DFT results

Q: What does DFT-HSE06 give for SiC$_2$N$_4$ (space group Pn$\bar{3}$m)?
A: The average volume per atom is 21 Å^3/atom.